Compound & Method & Remark & Segregation energy relative to the most stable site in bulk Cu (negative = favourable) [eV] \\
\hline
Al diffusion along the Σ5 (001) twist grain boundary in fcc Cu & RPBE & the same calculation in r2SCAN missed its lab check; may depend on the cell's width & -0.05 \\